Calculated properties

* Ni4GeSi in Pmn21: DFT-r2SCAN magnetic moment 0.00 μB per atom
* Sm3ReO8 in P21/c, (10-2) surface: DFT-r2SCAN surface energy σ 0.88 J/m^2
* YScS3 in Pnma: r2SCAN+rVV10 G 40 GPa, Young's modulus E 104 GPa
* Ti2O3F2 in Cmmm: r2SCAN+U+rVV10 volumetric mass density 3.39 g/cc, signed distance to the hull of all other phases (positive above) 22 meV/atom
* Ni4GaGe3 in P21/m: DFT-r2SCAN magnetic moment 0.00 μB per atom
* ordered Mg0.25Cd0.75Te in Amm2, (100)-oriented surface: HSE06, as a correction to r2SCAN+rVV10 HSE06 ionisation potential (IP) for the lowest-energy facet 5.88 eV, HSE06 electron affinity 3.96 eV
* K2ZnZrSeS3 in Cm: DFT-r2SCAN volume 24.3 Å³/atom
* double perovskite barium magnesium tungstate: DFT-r2SCAN calculated lowest direct bandgap 3.38 eV